DFT results

## Pb<sub>2</sub>TeSe (P4/mmm)
LAK results
enthalpy of mixing ΔH<sub>mix</sub> from the Fm-3m end members PbTe and PbSe: 35.53 meV per atom

## Pb<sub>4</sub>Te<sub>3</sub>Se (Pm-3m)
PET-OMAD-S (machine-learned potential) results
remark: doubtful: the cell and its end members may not have kept one structure
enthalpy of mixing ΔH<sub>mix</sub> from the Fm-3m end members PbTe and PbSe: 20.77 meV per atom

## Pb<sub>4</sub>TeSe<sub>3</sub> (Pm-3m)
GGA-PBE results
enthalpy of mixing ΔH<sub>mix</sub> from the Fm-3m end members PbTe and PbSe: 25.38 meV per atom